At the DFT-HSE06 level, the (010) surface of La3GaSi (P21/m) (4.9 Å film) shows a calculated VBM–CBM gap of 0.00 eV. At the DFT-HSE06 level, CsBrF6(11-20) surface (R-3m) (14.4 Å thin film) shows a calculated VBM–CBM gap of 4.78 eV. According to HSE12s, AlInMg(100) surface (P4/nmm) (10.8 Å thin film) has a calculated VBM–CBM gap of 0.00 eV. At the DFT-HSE06 level, Cu8P(100) surface (I4/mmm) (7.6 Å thin film) shows a calculated VBM–CBM gap of 0.00 eV.